Crystal & Case & Theory & Remark & log k (base 10, s⁻¹), 400 °C & log k (base 10, s⁻¹), 600 °C & log k (base 10, s⁻¹), 800 °C & log k (base 10, s⁻¹), 1000 °C \\
\hline
stepped Si(001)-(2×1) (rebonded SB steps, otherwise clean) & reaction SiH2Cl* → SiHCl* + H* (decomposition of an adsorbed fragment; the group's H moves to a surface Si atom that is two bonds from its site, and its Si atom bonds to a surface Si atom that is bonded to its site) at two neighbouring rebonded atoms at a step's foot (Si-SiH2Cl and Si-Cl), 4.73 nm² cell & transition-state theory on HSE06-D3(BJ)//r²SCAN+rVV10 & r2SCAN+rVV10 missed its lab check on barriers; a bare dimer is flat rather than buckled in some state; the steps were kept buckled, though a level form with spins is lower in some methods & 7.6 & 8.8 & 9.6 & 10.2 \\